First-principles data

formula  symmetry  theory  imaginary part of the interband dielectric function at 3 eV  imaginary part of the interband dielectric function at 5 eV
TiTa3Mn4  P4/mmm  r2SCAN  30  17